Crystal & Space group & Functional & ΔH$_f$ [eV per atom] \\
\hline
Ag2Ga & Cmc21 & r²SCAN & -0.01 \\